Compound  Symmetry  System  Method  Remark  N(E) within ~0.4 eV of EF [states/eV per atom]
trigonal TcRb₂F₆  P3̄m1, trigonal  Tcᵢ⁰, 27-atom cell  DFT-PBEsol  doubtful: the average over energy may be far from the value at the Fermi level itself, and can even change the other way  0.494
tetragonal AlZn₃Zr₄  P4/mmm, tetragonal  Al_Zn⁰ (site 1 of 2), 32-atom cell  r²SCAN+SOC  -  0.657